When Pd6Ga2B (space group P21/c) is calculated with DFT-r2SCAN, the average volume per atom is 14 Å³/atom.

When Ni7IrAs7TeSe8 (space group P1) is calculated with OFR2, the average volume per atom is 17 Å³/atom.

We ran r²SCAN+rVV10 on Cd2BeTe2I2 (space group C2) and found that its average volume per atom is 33 Å³/atom.

When K2PtAu3 (space group R-3m) is calculated with DFT-r2SCAN, the average volume per atom is 22 Å³/atom.